Simulation summary

DFT (PBEsol) run on tetragonal PdFe2Ti3 in P4/mmm, #123 finished: formation energy from the elements = -0.5 eV/atom
SOGGA11 run on hexagonal Mn3GeN2 in P6_3/mmc, #194 finished: formation energy from the elements = -0.3 eV/atom
PET-OMat-S (machine-learned potential) run on orthorhombic Pb3SnSc8N2 in Amm2, #38 finished: formation energy from the elements = -0.9 eV/atom
MS-PBEl run on Cd3Zn3Se5Te in P3m1 finished: formation energy from the elements = -0.6 eV/atom